{"formula": "free-standing ZrO₂ slab (parent phase: polar orthorhombic Pca21, orientation: (111), cation layers: 10)", "case": "P along c, adsorption of 1 OH⁻ on the P+ surface and 1 H⁺ on the P− surface per 46 Å²", "xc": "PBEsol on r²SCAN+rVV10 geometries", "remark": "not checked against measurements; sensitive to the arrangement of H", "vacuum level of the positively polarized surface relative to the negatively polarized surface [eV]": 0.56}
{"formula": "a free-standing (111) film of 2 cation layers cut from polar orthorhombic (Pca21) HfO2", "case": "polar axis c, with 4 H2O taken up on each face per 45 Å² cell", "xc": "HSE06 on r²SCAN+rVV10 geometries", "remark": "not checked against measurements; some molecules are loosely bound and turn easily; sensitive to the arrangement of H", "vacuum level of the positively polarized surface relative to the negatively polarized surface [eV]": -0.45, "IE shift vs. bare film (from bulk Ev, avg. of both faces) [eV]": -1.45}